First-principles data

With DFT (PBE), we obtain for In5N2Sb3 (I-4m2) a computed band gap of 0.00 eV.
Calculations on intermetallic Fe4Co (#139) with revPBE yield a computed band gap of 0.00 eV.
Calculations on MgHgZnTe3 (Cm) with PBEsol+D3 yield a hole effective mass m_h* harmonically averaged over directions of 0.182 m_0.
With DFT (PBEsol), we obtain for Si4C (Imma) a lattice parameter a of 3.417 Å, a cell parameter along the b axis of 3.718 Å, a cell length c of 25.66 Å, a calculated density of 2.534 g/cm³ and a mean nearest-neighbor separation of 2.156 Å.
Calculations on MgZn2O3 (magnesium zinc oxide) (#8) (-1.5% equibiaxial strain in (001)) with DFT-LDA yield a lattice parameter a of 11.45 Å, a cell parameter along the b axis of 3.170 Å, a cell length c of 7.672 Å, a calculated density of 4.991 g/cm³, a mean nearest-neighbor separation of 1.937 Å and a shortest bond length from Mg to its first coordination sphere of 1.930 Å.
Calculations on PbAu4SiP4 (#38) with PET-OMat-S (machine-learned potential) yield a formation energy per atom of -0.03 eV/atom.
With DFT (PBEsol), we obtain for BaLaCo2O6 (barium lanthanum cobalt oxide) (#123) ((001)-layered antiferromagnetic order) a density of states within about 0.2 eV of the Fermi energy of 0.816 states/eV per atom and an energy difference ΔE relative to the calculation started from ferromagnetic (FM) order of 89.95 meV per Co atom.
Calculations on Hf3Zr3Al6C10 (hafnium zirconium aluminum carbide) (#156) (+3% equibiaxial strain in (11-20)) with r2SCAN meta-GGA yield a lattice parameter a of 3.396 Å, a cell length c of 28.31 Å, a calculated density of 6.550 g/cm³, a mean nearest-neighbor separation of 2.154 Å, a shortest bond length from Zr to its first coordination sphere of 2.315 Å and a longest Zr–neighbour distance in the first coordination sphere of 2.603 Å.
With SevenNet-0 (machine-learned potential), we obtain for Al4NPAs2 (#25) (remark: doubtful: it includes the strain energy of another functional's geometry) a formation energy per atom of -0.08 eV/atom.
With DFT (PBEsol), we obtain for intermetallic MnFeCoSn (#216) (uniaxial ε_[110] = -2.25%, ε_⊥ = 0) a computed band gap of 0.00 eV.
Calculations on NaLaVO4 (sodium lanthanum vanadium oxide) (#129) with PBE+U yield a largest atomic spin magnetic moment of 0.980 Bohr magnetons.
Calculations on NbW2MoSe8 (niobium tungsten molybdenum selenide) (#25) (-2.25% biaxial (010) strain at constant perpendicular cell length) with PBE+D3(BJ) (remark: doubtful) yield a density of states within about 0.4 eV of the Fermi energy of 0.284 states/eV per atom.
Calculations on intermetallic In2Cu3Sn2 (#12) with WC yield a density of states within about 0.2 eV of the Fermi energy of 0.403 states/eV per atom.
Calculations on barium indium tantalate (#123) with DFT (PBE) yield a calculated density of 7.468 g/cm³, a mean nearest-neighbor separation of 2.200 Å, a lattice parameter a of 4.163 Å, a cell length c of 8.552 Å and an average In-site bond length (6 nearest neighbors) of 2.162 Å.
Calculations on InGaBAs3 (P3m1) with SevenNet-l3i5 (machine-learned potential) yield a formation energy per atom of 0.05 eV/atom.
With r2SCAN meta-GGA, we obtain for ordered Hf0.5Ti0.5N (#123) ([110] axis strained uniaxially by +0.8%) a density of states within about 0.2 eV of the Fermi energy of 0.399 states/eV per atom, a mean Fermi velocity ⟨v_F⟩ of 7.603 10⁵ m/s, a total energy per atom referenced to zero strain of 1.130 meV atom⁻¹ and a longitudinal stress in uniaxial tension (+) or compression (−) of 4.502 GPa.
Calculations on intermetallic Ag2Hg (#191) with DFT (PBEsol) yield a V/N of 18.3 A^3/atom.
Calculations on intermetallic Ti2RuAl (#123) with PET-OMat-S (machine-learned potential) yield a V/N of 15.4 A^3/atom.
With SevenNet-l3i5 (machine-learned potential), we obtain for LaScS3 (lanthanum scandium sulfide) (#156) (remark: doubtful: it relaxed to a cell whose proportions differ from the given one's by over 8%) a frequency of the lowest Γ-point optical mode (negative values denote imaginary frequencies) of 68.19 1/cm.
With r2SCAN0, we obtain for pyrochlore cadmium pyrotantalate a computed minimum direct energy gap of 5.128 eV.
With DFT-LDA, we obtain for intermetallic NiAg2 (#71) a frequency of the lowest Γ-point optical mode (negative values denote imaginary frequencies) of 131.1 1/cm.
With DFT (PBEsol), we obtain for Ba2ZrTiO6 (barium zirconium titanium oxide) (#123) a V/N of 13.6 A^3/atom.
With DFT-LDA, we obtain for iridium (#229) (remark: doubtful) a magnetic moment per atom of 0.00 μB per atom.
With HSE06 hybrid DFT, we obtain for a two-dimensional structure of PtAsF (uniaxially strained in-plane by +1.5%, normal to a shortest lattice vector) (remark: doubtful) a conduction band minimum below the vacuum level of 4.07 eV.
Calculations on WSTe (#187) (at the lattice parameters of ReSTe) with r2SCAN meta-GGA (remark: doubtful: the gap is so narrow that the bands may be crossed or inverted) yield a computed band gap of 0.06 eV.
With DFT (PBE), we obtain for YFe10Si2 (Immm) a magnetic moment per atom of 1.55 μB per atom. In the lab, YFe10Si2 (ThMn12 type, I4/mmm) shows a saturation moment per atom of 1.004 μB (293 K).
Calculations on NbTaCN (#156) with PET-OMAD-S (machine-learned potential) yield a V/N of 11.0 A^3/atom.
With DFT-LDA, we obtain for rutile TiO2 (P42/mnm) (+0.5% biaxial strain in the (001) plane) (remark: without LO-TO splitting) a highest Γ-point phonon frequency of 815 1/cm. Experimentally, unstrained TiO2 (rutile, P42/mnm) has a highest zone-centre phonon of 826 cm⁻¹ (single crystal, B2g mode).
Calculations on ordered GaSe0.25S0.75 (#6) with PBEsol+D3(BJ) (remark: doubtful: it includes the strain energy of another functional's geometry) yield a formation energy per atom of -0.59 eV/atom.
Calculations on intermetallic Eu6Pt13Al4 (#229) with PBE+U yield a lattice parameter a of 9.724 Å.
Calculations on ZrWO5 (zirconium tungsten oxide) (#107) with HSE06@PBE yield a computed minimum direct energy gap of 3.183 eV.
With DFT (PBE), we obtain for CuAu-type In0.5Ga0.5P an elastic stiffness constant C33 of 104.6 GPa, an elastic stiffness constant C44 of 50.16 GPa, a Poisson's ratio from the Hill-averaged bulk and shear moduli of 0.255, an estimated Vickers hardness (empirical correlation) of 5.912 GPa, a longitudinal sound velocity v_l (polycrystalline) of 5.230 km/s and a shear sound speed (polycrystalline) of 3.001 km/s.